atomic F adsorbed on Al-terminated D023-ZrAl3(110) by RPBE//rev-vdW-DF2 (remark: the same calculation in rev-vdW-DF2 missed its lab check) → adsorption energy (negative if bound) -5.30 eV, formation energy (against HF(g) and H2(g)) -1.61 eV
Si(111), with one H on each top Si atom, surface Si atom (bonded to 3 Si, and to Si of the adsorbate; level with the adsorbate-free surface's top heavy atom) beside reacted SiH2 (turned into SiH3 (with H from the slab, on Si)), coverage 0.87 per nm² by r²SCAN+rVV10 (remark: other products may be lower) → bond length Si-Si 2.35 Å, bond length Si-Si (to the adsorbate) 2.34 Å
adsorbate-free Pd(111), surface Pd atom (bonded to 9 Pd, and to O of the adsorbate; 0.1 Å above the adsorbate-free surface's top heavy atom) beside intact adsorbed iPrOH, coverage 0.95 per nm² by RPBE ΔSCF on r²SCAN+rVV10 geometries → core-level Pd 3d5/2 binding energy (from the Fermi level, calibrated to one measured line) 334.90 eV, core-level Pd 3d5/2 binding-energy shift (relative to the substrate's own line) -0.18 eV
a shorted capacitor of polar (Pca21) Hf0.5Zr0.5O2 (111) between Ru(0001) electrodes, 6 cation planes thick, ordered alloy, hcp Ru strained to fit the film, abrupt single-domain model, polarization counted from cubic fluorite, with Mo in place of the metal of the electrode's first plane at its top interface, polarized toward the top interface, planes counted from the interface that the polarization points away from by r²SCAN+rVV10 (remark: not checked against measurements) → density of states at the Fermi level in cation plane 1 0.090 per eV per cation, density of states at the Fermi level in cation plane 2 0.0053 per eV per cation, density of states at the Fermi level in cation plane 3 0.00029 per eV per cation, density of states at the Fermi level in cation plane 4 0.00031 per eV per cation, density of states at the Fermi level in cation plane 5 0.0072 per eV per cation, density of states at the Fermi level in cation plane 6 0.13 per eV per cation
O vacancy with 2 N in place of 2 O beside it near the interface of amorphous La2O3 on amorphous SiO2, 0.5 Å into the amorphous La2O3 from interface 1 by HISS (remark: one site in one model; not checked against measurements) → passivation reaction energy (negative if exothermic) exchanging atoms with N2 molecules and O2 molecules (Fermi level at mid-gap of amorphous La2O3) 6.49 eV
an O vacancy near the interface of Si4O5N2 on Si(001), 4.7 Å into the amorphous Si4O5N2 from interface 1, total charge 0, reaction: among the atoms of Si-Si + HF, a step that breaks F-H and forms Si-H and Si-F by HISS (remark: one path at one site in one model; the start is hardly a minimum; the reactants have a lower arrangement; the products have a lower arrangement; not checked against measurements) → reaction energy (final less initial state) -4.51 eV
F2 on an aminated monoclinic HfO2(001) slab with 3.8 bridging NH2 and 3.8 bridging OH per nm², coverage 0.95 per nm², intact by RPBE-D3//r²SCAN+rVV10 (remark: not checked against measurements; the surface is metastable, as it has a lower form; at best metastable, as a reacted form is lower in r2SCAN+rVV10) → adsorption energy (negative if bound) -0.40 eV
NiAl (Pm-3m), In migration by the vacancy mechanism, starting from In on Ni's site and a vacancy of Ni, whose lowest pair has In moved to Al's site by RPBE on r²SCAN geometries (remark: not checked against measurements; the host rearranges differently round the pair and the lone vacancy) → solute-vacancy binding energy (positive if they attract) 0.37 eV